Calculated properties

formula, symmetry, theory, result
YSc4Mg, "P4/mmm, tetragonal", r2SCAN, interband ε2 (0.5 eV) 53; interband ε2 (0.75 eV) 34; interband ε2 (1 eV) 28; interband ε2 (1.25 eV) 24; interband ε2 (1.5 eV) 19; interband ε2 (2 eV) 16
CaY2As2, "P4/mbm, tetragonal", r2SCAN, interband ε2 (0.5 eV) 19; interband ε2 (0.75 eV) 17; interband ε2 (1 eV) 16; interband ε2 (1.25 eV) 15; interband ε2 (1.5 eV) 8.7; interband ε2 (2 eV) 11
Sc4InSbN2, "P-6m2, hexagonal", r2SCAN, interband ε2 (0.5 eV) 44; interband ε2 (0.75 eV) 45; interband ε2 (1 eV) 52; interband ε2 (1.25 eV) 27; interband ε2 (1.5 eV) 19; interband ε2 (2 eV) 10
V5Ru2Ir, "I4/mmm, tetragonal", r2SCAN, interband ε2 (3 eV) 26; interband ε2 (5 eV) 12
Nb3CrRu2, "Cmmm, orthorhombic", r2SCAN, interband ε2 (3 eV) 25; interband ε2 (5 eV) 19
Ba3Pt2Sb3, Cmcm, r2SCAN+rVV10, interband ε2 (3 eV) 7.6; interband ε2 (5 eV) 7.0
In3SnSe4, "I4/mmm, tetragonal", r2SCAN+rVV10, interband ε2 (3 eV) 23; interband ε2 (5 eV) 7.0
BaYAu2, "P4/mmm, tetragonal", r2SCAN, interband ε2 (3 eV) 9.1; interband ε2 (5 eV) 5.3
SrPtSb, "P-6m2, hexagonal", r2SCAN+rVV10, interband ε2 (3 eV) 5.3; interband ε2 (5 eV) 5.9
Sr3PtAl3Ge2, "P-62m, hexagonal", r2SCAN, interband ε2 (3 eV) 12; interband ε2 (5 eV) 5.9
Pb2EuS3, "P-3m1, trigonal", r2SCAN+rVV10, interband ε2 (3 eV) 4.1; interband ε2 (5 eV) 12
TiAu4In, "Pmmm, orthorhombic", r2SCAN, interband ε2 (3 eV) 18; interband ε2 (5 eV) 7.5
SrCaBiF2, I4mm, r2SCAN, interband ε2 (3 eV) 0.23; interband ε2 (5 eV) 6.9
Y2NiSi3, "P6/mmm, hexagonal", r2SCAN, interband ε2 (0.5 eV) 28; interband ε2 (0.75 eV) 18; interband ε2 (1 eV) 13; interband ε2 (1.25 eV) 14; interband ε2 (1.5 eV) 18; interband ε2 (2 eV) 18
Zr4IrAu, "P4/mmm, tetragonal", r2SCAN, interband ε2 (0.5 eV) 68; interband ε2 (0.75 eV) 54; interband ε2 (1 eV) 45; interband ε2 (1.25 eV) 34; interband ε2 (1.5 eV) 33; interband ε2 (2 eV) 26
Y3Pt7Ge2, Cmmm, r2SCAN, interband ε2 (0.5 eV) 50; interband ε2 (0.75 eV) 39; interband ε2 (1 eV) 30; interband ε2 (1.25 eV) 28; interband ε2 (1.5 eV) 27; interband ε2 (2 eV) 20
Ag2Au4Zn5, "C2/m, monoclinic", r2SCAN, interband ε2 (3 eV) 5.0; interband ε2 (5 eV) 4.1
Sc6RuSb2, "P-62m, hexagonal", r2SCAN, interband ε2 (0.5 eV) 52; interband ε2 (0.75 eV) 42; interband ε2 (1 eV) 30; interband ε2 (1.25 eV) 28; interband ε2 (1.5 eV) 19; interband ε2 (2 eV) 9.7
Ba3YSb2O9, "P-3m1, trigonal", r2SCAN, interband ε2 (0.5 eV) 0.00; interband ε2 (0.75 eV) 0.00; interband ε2 (1 eV) 0.00; interband ε2 (1.25 eV) 0.00; interband ε2 (1.5 eV) 0.00; interband ε2 (2 eV) 1.2
CaYMg2Au4, "R-3m, rhombohedral", r2SCAN, interband ε2 (0.5 eV) 101; interband ε2 (0.75 eV) 54; interband ε2 (1 eV) 25; interband ε2 (1.25 eV) 12; interband ε2 (1.5 eV) 7.7; interband ε2 (2 eV) 5.5
ScNi6Si4, P-6m2, r2SCAN, interband ε2 (3 eV) 12; interband ε2 (5 eV) 9.4
LaNiGe3, "I4mm, tetragonal", r2SCAN, interband ε2 (3 eV) 18; interband ε2 (5 eV) 11
KYCuSe3, "P21/m, monoclinic", r2SCAN+rVV10, interband ε2 (0.5 eV) 11; interband ε2 (0.75 eV) 4.1; interband ε2 (1 eV) 2.5; interband ε2 (1.25 eV) 1.7; interband ε2 (1.5 eV) 1.8; interband ε2 (2 eV) 1.8
CaYPt10, "Pmmm, orthorhombic", r2SCAN, interband ε2 (3 eV) 11; interband ε2 (5 eV) 6.6